crystal  system  functional  remark  electron affinity [eV]
SnMgO2  sheet  PBE+D3  doubtful  1.27
InS  freestanding sheet  DFT-HSE06  -  4.30
CaMg2Cl6  freestanding sheet  DFT-PBEsol  -  2.69
CaSn3O4  freestanding sheet, +2% biaxial strain in its plane  DFT-r2SCAN  doubtful  2.99
GeSb2Se2Te2  freestanding sheet  RPBE  doubtful  4.27
GaTe  freestanding sheet  DFT (LDA)  -  3.82
Bi  sheet  DFT (LDA)  -  3.67
NiBr2  sheet  SCAN  -  4.56
Hf3Zr2S10  freestanding sheet, +1% uniaxial strain along a shortest lattice vector  DFT-PBEsol  -  5.26
ZrNCl  freestanding sheet, +0.75% uniaxial strain in its plane, at right angles to a shortest lattice vector  DFT-PBEsol  -  4.76
W2S3Se  freestanding sheet, +3% uniaxial strain along a shortest lattice vector  DFT-PBE  doubtful  3.57
Hf4ZrSe10  sheet, +2.4% biaxial strain in its plane  DFT-r2SCAN  -  4.95